DFT results

We ran DFT-r2SCAN on Sb3S2 in No. 166 and found that its lowest optical phonon frequency at Γ (imaginary shown as negative) is 29.06 cm^-1.

We ran DFT-r2SCAN on Ta6AlSn in Pm-3 and found that its mean atomic volume is 18.0 Å^3/atom.

We ran MACE-MPA-0 (machine-learned potential) on K2SrCd2S4 in C2/m and found that its formation energy per atom is -1.16 eV/atom.

We ran DFT-r2SCAN on CaHOI in No. 186 (under 1.5 GPa pressure) and found that its calculated min. direct gap is 4.030 eV.

When BaPbSe2 in No. 123 is calculated with TASK, the orientationally averaged effective hole mass (harmonic average) is 0.247 mₑ.

We ran HSE06+D3(BJ) on Zn3Sb6SeS2 in No. 8 and found that its electron band mass is 0.23 mₑ.

When WIrGe in No. 216 is calculated with DFT-PBEsol, the formation energy per atom is 0.04 eV/atom.

When ZrSnO4 in No. 65 is calculated with r2SCAN+D3(BJ)-ATM, the low-frequency dielectric constant is 18.2.